Calculations on SnCaSiO5 (C2/c, monoclinic) with r2SCAN meta-GGA yield a cohesion energy of 5.75 eV atom⁻¹. Calculations on 1T-CrTe2 (P-3m1, trigonal) with r2SCAN meta-GGA yield a cohesion energy of 3.04 eV atom⁻¹. Calculations on PdAg2O2 (Immm, orthorhombic) with r2SCAN+rVV10 yield a cohesion energy of 3.64 eV atom⁻¹. Calculations on AuRbCl4 (C2/c, monoclinic) with r2SCAN+rVV10 yield a cohesion energy of 2.83 eV atom⁻¹.